Calculated properties

At the MS-B86bl level, Ti2Rh2Co2ZnAl in P-4m2 (100% unlike-species pairs, P-4m2 ordering) shows an average DOS within approximately ±0.4 eV of the Fermi level of 0.610 states/eV per atom. According to PET-MAD-S 1.6 (machine-learned potential), SrH2F4 in Fddd (remark: without LO-TO splitting) has a highest Γ-point phonon frequency of 1603 cm^-1. According to HSE, AuSi4Sb2 in C2/m (+2% biaxial strain in (001), no Poisson relaxation) has a calculated band gap of 0.00 eV. According to OFR2, LaPd4Ag in F-43m has a V/N of 17.9 Å³/atom.